C12H17Cl2NO4 in P-1; r2SCAN+rVV10; distance to the next valence band 0.05 eV
YScNi2Si4 in Amm2; r²SCAN; states at the Fermi level per eV per atom of its element (Y 4d) 0.47; states at the Fermi level per eV per atom of its element (Sc 3d) 0.62; states at the Fermi level per eV per atom of its element (Ni 3d) 0.30; states at the Fermi level per eV per atom of its element (Si 3p) 0.18